Simulation summary

A Zn atom (neighbours O at 1.88, 1.92, 2.07 and 2.18 Å; H at 1.74 Å; nearest metal Zn at 2.72 Å; 1.74 Å from the defect) at an O vacancy holding two H (charge +1; as two H on metals; the missing O was bonded to 2 In and 2 Zn; nearest metals In at 2.0 Å, In at 2.2 Å, Zn at 2.2 Å, Zn at 2.3 Å and Ga at 3.4 Å) in low-density a-InGaZnO4 model with ρ = 5.24 g·cm⁻³ was studied in LAK on r2SCAN geometries (remark: a learned potential made the glass; this form is never the stable one in HSE06), where its s-channel spin population in the atom's projector augmented-wave sphere equals -0.012 electrons, its p-electron spin moment of the atom within its PAW sphere equals -0.003 electrons and its d contribution to the atomic spin moment inside the PAW sphere equals 0.090 electrons.